Calculated properties

Compound & Space group & System & Theory & Remark & Result \\
\hline
Se4 Te1 Ti1 & C2/m & - & r²SCAN+rVV10 shifted to the HSE06 gap & - & direct absorption at 589 nm 33 per μm \\
Cd4TeSeS2 & I-42m & - & r²SCAN+rVV10 and r²SCAN & - & hole polaron mass 0.75 m_e \\
copper beryllium gallium selenide (CuBe$_{2}$GaSe$_{4}$) & I-42m & - & GW (G0W0@r²SCAN) & - & computed band gap 3.1 eV \\
a-N$_{0.5714}$Si$_{0.4286}$ & - & Cd-on-Si substitution & HSE06 & this method missed its lab check in oxides; a learned potential made the glass & standard deviation over sites of the vertical level above valence band (charge -1 to -2) 0.40 eV \\
strontium iron platinum oxide (Sr$_{2}$FePtO$_{6}$) & C2/m & - & HSE06 & - & computed band gap 0.2 eV \\
Co-Ir compound Co$_{4}$Ir$_{5}$ & I4/mmm & - & r²SCAN + spin-orbit coupling & - & orbital moments (spins along c, Co) 0.071 μB \\
LaAuZnAl2 & I-4m2 & - & r2SCAN & - & quadrupole coupling size (Au) 150 MHz; highest NQR line (Au) 74.9 MHz \\
Hf7ZrO16 & P1 & Nb on Hf's site, site 1a at 0.02 0.02 0.5, in the growth that favours it most & r²SCAN with HSE06 band edges & - & formation energy with Fermi level at valence band top (charge +1) -3.43 eV; formation energy with Fermi level at valence band top (charge 0) 0.54 eV; formation energy with Fermi level at valence band top (charge -1) 4.93 eV \\